When TlInUCl₆ in P-31c is calculated with r²SCAN+U, the local magnetic moment on U is 1.89 Bohr magnetons.